Calculated properties

compound	system	method	remark	a$_{iso}$(¹¹B) [MHz]	axial part b of the boron-11 hyperfine tensor (where A∥ = a + 2b) [MHz]
c-BN	B$_\text{N}$, charge 0, spin 1, about Cs symmetry, nucleus: B with 3 N at 1.55 to 1.58 Å and 1 B at 1.59 Å, 1.59 Å from the atom with the most spin	HSE06	the ground state is unsure; in a test radical the isotropic part was over 25% off the all-electron value	-6.05	2.35